Calculated properties

According to DFT-PBEsol, a neutral Si vacancy in Ge7Si in Amm2 (32-atom cell, Ge-rich) (remark: doubtful) has a formation energy of 2.32 eV.